First-principles data

Calculations on a (001)-oriented slab of FeSb₂ (about 8 Å thick) with rVV10 yield a work function of 4.47 eV. Calculations on rutile-type IrO₂(1 0 0) surface (6.8 Å film) with GGA-PBEsol (remark: doubtful: it includes the strain energy of another functional's geometry) yield a surface energy of 2.31 J/m2. With GGA-PBE, we obtain for Sn substituting for P in Li2GaPTe (P4/mmm) (1 in 5) (remark: doubtful) a substitution energy of 1.23 eV. With GGA-PBEsol, we obtain for Si₅C₃ (#8) a shortest distance between two atoms of 1.577 Å. With optB88-vdW, we obtain for InScO₃(0 0 1) surface (#12) (13.1 Å film) an ionization energy of 6.83 eV. With r2SCAN+rVV10, we obtain for L10 NiFe(1 0 1) surface (#123) (10.3 Å film) (remark: doubtful: it includes the strain energy of another functional's geometry) a surface energy of 2.66 J/m2. Calculations on a neutral Si vacancy in Co2HfSi2 (I4/mmm) (25-atom cell) with GGA-PBEsol yield a density of states within about 0.4 eV of the Fermi level of 0.686 states/eV per atom. With r2SCAN meta-GGA, we obtain for a neutral Si vacancy defect (site 10 of 10) in ordered Sn₀.₀₆₂₅Ge₀.₀₆₂₅Si₀.₈₇₅ (#8) (32-atom cell) a calculated gap between filled and empty levels of 0.000 eV. Calculations on Sb₃Al₂GaP₂As₄ (#8) with GGA-PBEsol yield an energy of mixing from Sb3Ga3P2As4 and Sb3Al3P2As4 in the Cm structure of 2.276 meV/atom. With r2SCAN meta-GGA, we obtain for a Na-on-K substitution in perovskite KMgF₃ (#221) (1 in 7) a lattice constant a of 3.958 Å, a mean distance from the doped site to its 12 nearest neighbours of 2.768 Å and a change in volume per atom of -1.005 %. Calculations on ordered Sn₀.₅Ge₀.₅Se₀.₅Te₀.₂₅S₀.₂₅ (#6) with rVV10 yield a mean electron effective mass of 0.29 m_e. With SevenNet-0 (machine-learned potential), we obtain for neutral Zr on the Hg site (site 1 of 2) in ZrScHg₆ (#187) (24-atom cell, from the pure elements) a formation energy of -0.15 eV.